PBEsol gives the neutral point defect V_N (next to 2 Al and 2 Ga) in Ga₃AlN₂As₂ [Pm, No. 6] (32-atom host supercell, chemical potentials taken from the elemental phases) an E_f of 0.60 eV.